Simulation summary

La₂Au₃Al₄Si (#115) by r2SCAN => unscreened plasma frequency 4.11 eV, v_F,rms 6.08 ×10⁵ m/s, electrical resistivity times electron MFP 18.6 ×10⁻¹⁶ Ω m², minimum unscreened plasma frequency 2.93 eV, ω_p,max 4.58 eV, ρ_0λ along the best axis 15.2 ×10⁻¹⁶ Ω m²
Zr2GaC (R3m) by r2SCAN => E_form -0.8 eV atom⁻¹